| Compound | Symmetry | Case | Functional | Remark | Result | experimental value |
|---|---|---|---|---|---|---|
| Pb2Zn2S3Se | P3m1 | - | DFT (PBEsol) | - | average volume per atom 26.3 A^3/atom | - |
| ZnCdMgO3 | Cm | +1.5% (001) biaxial strain | r2SCAN meta-GGA | - | maximum distance from Mg to its first-shell neighbors 2.032 Å; strain component in the direction normal to (001) -1.825 % | - |
| Ga3InN3Sb | Pmm2 | ε_[100] = -0.8%, uniaxial | MACE-MPA-0 (machine-learned potential) | - | elastic strain energy 0.378 meV/atom; applied uniaxial stress (σ > 0 for tension) -0.962 GPa | - |
| MnCuRbN2 | P-4m2 | under an applied pressure of 3 GPa | DFT (PBE) | - | dilatation ΔV/V -4.266 % | - |
| ordered NiGe0.5Si0.5 | P21/m | +2% (001) biaxial strain | SevenNet-0 (machine-learned potential) | - | elastic strain energy 4.013 meV/atom; ⟨σ∥⟩ (tension positive) 2.452 GPa | - |
| Ge2COS | Cc | - | DFT (PBE) | - | harmonic average of the effective mass of holes over crystal directions 1.636 mₑ; Voigt–Reuss–Hill shear modulus 35.43 GPa; E_VRH 84.68 GPa | - |
| ordered NbS1.5Se0.5 | P3m1 | under an applied pressure of 1.5 GPa | r2SCAN+D3(BJ) | - | average volume per atom 19.5 A^3/atom | - |
| α-PbO2-type SnO2 | - | - | DFT (PBEsol) | - | maximum phonon frequency at Γ (simulation cell) 713.3 cm⁻¹ | - |
| B1 NaF | - | - | DFT (PBEsol) | - | total (electronic + ionic) dielectric constant 5.3 | static permittivity = 5.08 (298 K, at 5 kHz) |
| NbTaSi2C4 | P3m1 | P3m1 atomic arrangement with 20% mixed pairs | PET-OMat-S (machine-learned potential) | - | E_form 0.03 eV/atom | - |
| LuF3 | P-3m1 | at 12 GPa | DFT (PBEsol) | doubtful | length of lattice vector a 3.664 Å; c 4.108 Å; nearest-neighbor distance averaged over all atoms 2.120 Å; minimum first-shell coordination distance d_min of Lu 2.054 Å; maximum distance from Lu to its first-shell neighbors 2.187 Å | - |
| VOCl | - | sheet, biaxially strained in plane by -1.2% | SevenNet-l3i5 (machine-learned potential) | - | elastic strain energy 2.466 meV/atom; average in-plane stress (tensile positive) -1.544 N/m | - |
| ordered Sn0.3Ge0.3Si0.4 | Imm2 | +1.5% (001) biaxial strain | GFN1-xTB (tight binding) | - | elastic strain energy 3.099 meV/atom; ⟨σ∥⟩ (tension positive) 1.298 GPa | - |
| CuKH3 | I4/mcm | (001) biaxial strain, ε∥ = +3%, ε⊥ = 0 | PET-OMAD-S (machine-learned potential) | without LO-TO splitting | highest Γ-point phonon frequency 1609 cm⁻¹ | - |
| PbAg2AsI | P3m1 | +0.75% (0001) biaxial strain | DFT (PBEsol) | - | strain component in the direction normal to (0001) -0.816 % | - |
| CsNaF2 | P4/mmm | - | PET-MAD-S 1.6 (machine-learned potential) | - | E_form -2.64 eV/atom | - |
| AlIn2ScO6 | R3 | - | DFT (PBEsol) | - | E_form -2.48 eV/atom | - |
| ZrCuBaO4 | I4mm | under an applied pressure of 8 GPa | r2SCAN meta-GGA | doubtful | density of states N(E) averaged over approximately EF ± 0.2 eV 0.091 states/eV per atom | - |
| AgHfGe | I4/mmm | - | PET-OMat-S (machine-learned potential) | without LO-TO splitting | highest Γ-point phonon frequency 202 cm⁻¹ | - |
| Ge3N4 | I-43d | - | HSE06@PBE | - | computed VBM–CBM gap 3.35 eV | - |
| orthorhombic Ca3NAs | - | +1.5% (010) biaxial strain | DFT (PBEsol) | - | elastic strain energy 3.953 meV/atom; ⟨σ∥⟩ (tension positive) 2.015 GPa | - |
| SnAl3 | I4/mmm | - | DFT (PBE) | doubtful: it includes the strain energy of another functional's geometry | E_form 0.16 eV/atom | - |
| rutile MgF2 | P42/mnm | under an applied pressure of 2.5 GPa | HSE06@PBE | - | computed VBM–CBM gap 9.60 eV | MgF2 (P42/mnm) at ambient pressure: band gap = 12.0 eV |
| In2O | Pn-3m | - | WC | without LO-TO splitting | highest Γ-point phonon frequency 320 cm⁻¹ | - |